DFT results

PBEsol gives Ag<sub>3</sub>SCl<sub>2</sub> in Immm a computed VBM–CBM gap of 0.00 eV.
PBEsol+DMFT gives CoNi2Pd in P4/mmm (-2% biaxial strain in the (001) plane) a computed VBM–CBM gap of 0.00 eV.
HSE06+D3(BJ) predicts that C<sub>10</sub>H<sub>4</sub>Cl<sub>4</sub>N<sub>2</sub>O<sub>2</sub> in C2/c (P = 6 GPa) has a computed VBM–CBM gap of 3.15 eV.
vdW-DF-cx gives CsRb<sub>2</sub>Ag<sub>3</sub>As<sub>2</sub> in R-3m (under biaxial strain of -3% in the (0001) plane) a computed VBM–CBM gap of 1.29 eV.
GW (G0W0@r2SCAN) predicts that HgScAlSe2Te2 in C2 (on the lattice of HgAlGaSe2Te2) has a computed VBM–CBM gap of 1.93 eV.
HSE06 gives wolframite-type indium vanadate (+2.4% biaxial strain in (001), no Poisson relaxation) a computed VBM–CBM gap of 2.96 eV.
HISS predicts that lanthanum ferrite in P4/mbm (remark: doubtful) has a computed VBM–CBM gap of 2.40 eV.
PBEsol predicts that CaAuGe<sub>2</sub> in Cmcm has a computed VBM–CBM gap of 0.00 eV.
r2SCAN+rVV10 predicts that LiFeI4 in P2/m (no spin) has a computed VBM–CBM gap of 0.00 eV.
PBEsol gives MgNbCu<sub>4</sub> in F-43m (keeping the MgHfCu<sub>4</sub> lattice) a computed VBM–CBM gap of 0.00 eV.
HSE06 gives Lu<sub>6</sub>O<sub>3</sub>N<sub>2</sub> in C2/m a computed VBM–CBM gap of 0.00 eV.
HSE06 predicts that Au2CuGa in P4/mmm (on the lattice of Pt2CuGa) has a computed VBM–CBM gap of 0.00 eV.